Calculated properties

m-ZrO₂, point defect Nᵢ, charge +1, atom: Zr with 7 O at 2.07 to 2.33 Å and 1 N at 2.47 Å, 2.5 Å from the defect by HSE06 ΔSCF on r2SCAN geometries (remark: such values missed their lab check, which had only other elements) → Zr 3d binding energy shift with respect to the pristine bulk 0.09 eV
HfZrO₄ in Pc, point defect F(O), polar orthorhombic phase, Hf and Zr in alternate (001) planes, charge -1, on the O site with 2 Zr at 2.03 to 2.16 Å and 1 Hf at 2.13 Å, atom: Zr with 6 O at 2.09 to 2.51 Å and 1 F at 2.21 Å, 2.2 Å from the defect by r2SCAN ΔSCF (remark: such values missed their lab check, which had only other elements) → Zr 3d binding energy shift with respect to the pristine bulk -1.76 eV, Zr 3d initial-state CLS vs. defect-free bulk -0.80 eV, final-state term of the Zr 3d CLS (referenced to the defect-free bulk) -0.96 eV
amorphous ZrO₂/amorphous SiO₂ heterostructure, Zr atom (bonded to 7 O at 2.04 to 2.36 Å; 0.3 Å into the amorphous ZrO2 from the interface) in a stack by r2SCAN ΔSCF on HSE06 geometries (remark: atoms' shifts narrowly missed their lab check; one small model of the interface) → Zr 3d BE shift (reference: mean peak position inside the amorphous ZrO₂ film) 0.74 eV
amorphous SiO₂ with an orthorhombic Hf₀.₅Zr₀.₅O₂(100) overlayer, Zr atom (bonded to 6 O at 2.08 to 2.56 Å; 1.7 Å from the defect's centre; 6.3 Å into the orthorhombic Hf0.5Zr0.5O2 from the interface) at an O vacancy (charge -2; 5.7 Å into the orthorhombic Hf0.5Zr0.5O2 from the interface) in a stack by r2SCAN ΔSCF on HSE06 geometries (remark: atoms' shifts narrowly missed their lab check; one small model of the interface; the alloy is an ordered stand-in) → XPS binding-energy shift of Zr 3d from the same atom's defect-free value -2.37 eV